Simulation summary

At the DFT-HSE06 level, the YZrCo<sub>2</sub>(110) surface (#123) (6.8 Å slab) (remark: doubtful) shows a work function of 3.7 eV.
According to DFT-PBEsol, the Pd<sub>8</sub>Ga<sub>2</sub>Ge(001) surface (#71) (11.4 Å slab) has a work function of 4.9 eV.